When rhombohedral La₅NS₄ [R-3m] is calculated with DFT (r2SCAN), the volume is 24 Å³ per atom.

We ran SevenNet-l3i5 (machine-learned potential) on Cs2CaF4 [I4/mmm] and found that its volume is 22 Å³ per atom.

We ran DFT-PBEsol on Li4Ba2SrCaP4 [C2/m] and found that its volume is 22 Å³ per atom.

We ran DFT (r2SCAN) on monoclinic In₂PSb [P2₁/m] and found that its volume is 24 Å³ per atom.

We ran DFT (r2SCAN) on orthorhombic Co₂Ga₃Sn [Fmm2] and found that its volume is 15 Å³ per atom.

We ran PET-OMat-S+D3(BJ) (machine-learned potential) on orthorhombic As₄Ga₃In [Amm2] and found that its volume is 26 Å³ per atom.

When Cs3Al2GaBi3H3 [R3] is calculated with hybrid DFT (HSE06), the volume is 30 Å³ per atom.

When orthorhombic Ag₅AuCu₂ [Pmm2] is calculated with MACE-MPA-0 (machine-learned potential), the volume is 17 Å³ per atom.

We ran DFT (r2SCAN) on orthorhombic Al₂AuTi₃ [Cmmm] and found that its volume is 16 Å³ per atom.

We ran DFT-PBEsol on tetragonal Au₅CuY₈Zn₂ [I4/mmm] and found that its volume is 22 Å³ per atom.

We ran DFT (r2SCAN) on monoclinic La₃NOS₂ [C2/m] and found that its volume is 23 Å³ per atom.

We ran PET-OMat-S (machine-learned potential) on tetragonal CoSc₄ [I4/m] and found that its volume is 21 Å³ per atom.